Within HSE06, HfZrCo₄ (space group F4̄3m) is found to have a calculated electronic band gap of 0.00 eV.